Calculated properties

| compound | space group | system | method | density of states within about 0.2 eV of the Fermi level [states/eV per atom] |
|---|---|---|---|---|
| ZnCaBa<sub>4</sub> | - | slab cut parallel to the (101) plane, around 8 Å in thickness, indices relative to the ordered structure's axes | r2SCAN meta-GGA | 1.684 |
| ordered Hf<sub>0.5</sub>Ti<sub>0.5</sub>Te<sub>2</sub> | P2/m | - | optB86b-vdW | 0.398 |